Simulation summary

Formula, Space group, Method, Formation energy [eV/atom]
orthorhombic ordered Sn0.5Ge0.5, "Pmma, No. 51", r2SCAN, 0.07
monoclinic Rb2Ga2As2O, "C2/m, No. 12", MACE-MPA-0+D3(BJ) (machine-learned potential), -0.90
orthorhombic V2Pd3, "Cmcm, No. 63", MACE-MPA-0 (machine-learned potential), -0.20
BaSrHfS4, Cmmm, r2SCAN, -2.19